First-principles data

| crystal | symmetry | case | theory | remark | result |
|---|---|---|---|---|---|
| Ag3Mg2AsO6 | C2/m | - | r²SCAN | - | lowest antisite pair formation energy 2.88 eV |
| ZrIrAu | Cmcm | (100) surface | r²SCAN | - | surface energy per unit area 1.41 J/m^2 |
| TaW2C3 | P-62m | - | r²SCAN | - | volume per atom 10.8 A^3/atom |
| Y4Pt2N | Fd-3m | - | r²SCAN | - | mass per unit volume 8.76 g/cm³; E_compound − E_competing phases 70 meV per atom; cohesive energy (E_coh) 5.97 eV per atom; electronic density of states at the Fermi level N(EF) 0.20 per eV per atom |
| KNaTlAlF6 | F-43m | - | r²SCAN | - | formation energy per atom -3.23 eV per atom |
| Cr3Be3C (111) surface | Fd-3m | - | learned potential, on a structure that it relaxed and DFT didn't | - | machine-learning force field (MLFF) adsorption energy ΔE_ads of Cl at a geometry relaxed only with the MLFF -2.28 eV; E_ads of OH (MLIP energy and geometry, no DFT relaxation) -1.91 eV; E_ads(Cl) − E_ads(OH) (ML potential energies and geometry, not DFT-relaxed) -0.38 eV |
| Sc7Hf12ZrMo4N24 (20-1) surface | C2 | - | r²SCAN | - | surface energy per unit area 2.14 J/m^2 |
| Mn7Al2Bi6 | C2/m | - | r²SCAN | - | volume per atom 22.0 A^3/atom |
| Nb2W3Ir | P4/mmm | - | r²SCAN | - | shear modulus μ 104 GPa; Young's modulus 278 GPa |
| Ca4VO5 | I4/m | - | r2SCAN+U | - | compression modulus 126 GPa |
| KZn2H5 | Pnma | - | HSE06 | - | calculated minimum direct energy gap 4.79 eV |
| Na3Cu3P2 | R-3m | - | r²SCAN | - | volume per atom 18.3 A^3/atom |
| InHf3S6 | R-3m | - | r2SCAN+rVV10 | - | compression modulus 40 GPa |
| CsK2In2AlSe6 | C2 | - | r2SCAN+rVV10 | - | magnetic moment per atom 0.00 μ_B/atom |
| PrPaO4 | C2/m | - | r²SCAN | 4f moments left out | magnetic moment per atom 0.00 μ_B/atom |
| Cs4Ge11Si12 | Pm-3n | - | r2SCAN+rVV10 | - | volume per atom 22.5 A^3/atom |
| In2SeS2 | Pbcn | - | PBEsol, with faces that a learned potential relaxed and DFT didn't | - | energy of formation of a 5 nm nanocrystal based on surface slabs optimised with an ML potential instead of DFT -0.419 eV per atom |
| Cd2Be3Se4S (1-10) surface | P1 | - | r2SCAN+rVV10 | - | surface energy per unit area 0.56 J/m^2 |
| La2Ni2Al (011) surface | Immm | - | RPBE | on (011), nearest to Ni | DFT-RPBE N2 dissociation barrier starting from the gas-phase molecule 0.04 eV |
| Pb2Al6SnSi6O24 | P-3 | - | r²SCAN | - | flatness of the crystal's equilibrium form 3.56; proportion of the equilibrium particle surface occupied by the dominant facet type 61 %; average surface energy of the equilibrium crystal shape 0.50 J/m^2; formation energy ΔEf for a 5 nm crystallite -2.793 eV per atom |
| GaAlN2 | P3m1 | (11-20) surface | r2SCAN+rVV10 | - | surface energy per unit area 2.43 J/m^2 |
| WTeS | Cmc21 | - | r2SCAN+rVV10 | - | mass per unit volume 8.72 g/cm³; E_compound − E_competing phases 30 meV per atom; cohesive energy (E_coh) 5.12 eV per atom |
| La2Ir2O7 | Imma | neutral V_O, O-rich | r²SCAN | - | formation energy 3.68 eV |
| LiAc2AgO4 | P4/mmm | - | HSE06 | - | calculated band-gap energy 2.06 eV |